First-principles data

We ran r²SCAN+rVV10 on the etch step (*O)3SiH + HF(g) + NH3(g) → (*O)2SiHF + *OH + NH3(g) (HF breaking the Si-O back bond, with NH3 as the proton's relay) on α-cristobalite SiO2(101) with 4.9 Si-H per nm² (computational cell spanning 1.63 nm² in the surface plane) (remark: not checked against measurements) and found that its total binding energy of the two coadsorbed reactants relative to the free molecules and surface (negative if bound) is -0.98 eV, its reaction energy ΔE$_r$ (free reactants → free products) is 0.02 eV, its reaction energy ΔE at the most favourable site found (isolated reactants to isolated products) is -0.42 eV and its ΔE$_{rxn}$ from isolated reactants to adsorbed products (before desorption) is -0.61 eV.

We ran r²SCAN+rVV10 on the etch step (*Ge)Ge(OH)3 + H2O(g) + H2O(g) → *GeH + Ge(OH)4(g) + H2O(g) (H2O breaking the last Ge-Ge back bond, with a second H2O as the proton's relay; once the site has reacted with 2 H2O) on Si$_{0.5}$Ge$_{0.5}$(100)-(2×1) with one H per dimer atom (simulation cell with a 1.22 nm² cross-section parallel to the surface) (remark: not checked against measurements; one random arrangement of the alloy) and found that its total binding energy of the two co-adsorbed molecules before reaction (negative if bound) is -1.01 eV, its reaction energy ΔE = E(separated products) − E(separated reactants) is 0.24 eV, its energy of reaction from the isolated reactants to the adsorbed products, without desorption is -0.70 eV and its total desorption energy of both gaseous products is 0.94 eV.

We ran r²SCAN+rVV10 on the etch step (*Si)2(*SiH)Si(OH) + HF(g) + H2O(g) → (*Si)2SiF(OH) + *SiH2 + H2O(g) (HF breaking the Si-Si dimer bond, with H2O as the proton's relay) on silicon (100)-(2×1) whose dimers each hold one OH and one hydrogen, with all OH on the same side of the row (simulation cell with a 1.18 nm² cross-section parallel to the surface) (remark: not checked against measurements) and found that its total binding energy of the two co-adsorbed molecules before reaction (negative if bound) is -1.19 eV and its reaction energy ΔE = E(separated products) − E(separated reactants) is -1.52 eV.

When the etch step (*N)SiF3 + HF(g) + NH3(g) → *NH + NH3(g) + SiF4(g) (HF breaking the last Si-N back bond, with NH3 as the proton's relay; once the site has reacted with 2 HF) on β-Si3N4(0001) with 6.0 OH and 6.0 NH per nm² (1.50 nm² cell) is calculated with rev-vdW-DF2//r²SCAN+rVV10 (remark: not checked against measurements; a lower adsorbed state, with the proton already passed, may exist; a proton is already shared or passed in the adsorbed state; the surface is metastable, as it has a lower form), the total binding energy of the two coadsorbed reactants relative to the free molecules and surface (negative if bound) is -1.56 eV.